Calculated properties

InGaNAs (P3m1) | PBE+D3 | bulk modulus K: 84 GPa
LaNdO3 (P3m1) | SevenNet-0+D3(BJ) (machine-learned potential) | bulk modulus K: 118 GPa
In2GaSb3 (P3m1) | PBE+D3(BJ) | bulk modulus K: 44 GPa
ZnHgSTe (R3m) | GGA-PBE | bulk modulus K: 46 GPa
RuTeSe (Pmn21) | r2SCAN meta-GGA | bulk modulus K: 125 GPa
Cs2HgS2O6 (R-3m) | GGA-PBEsol | bulk modulus K: 36 GPa
Sn2GeSi5 (Cm) | MACE-MPA-0 (machine-learned potential) | bulk modulus K: 68 GPa
WCrB8 (C2/m) | PET-OMat-S (machine-learned potential) | bulk modulus K: 263 GPa
In3PAsSb (Imm2) | r2SCAN meta-GGA | bulk modulus K: 54 GPa
CdInAlO4 (R3m) | GGA-PBE | bulk modulus K: 147 GPa
PdS (P63mc) | MACE-MPA-0 (machine-learned potential) (remark: doubtful: it relaxed to a cell whose proportions differ from the given one's by over 8%) | bulk modulus K: 82 GPa
In2GaAlO6 (Cm) | GGA-PBE | bulk modulus K: 101 GPa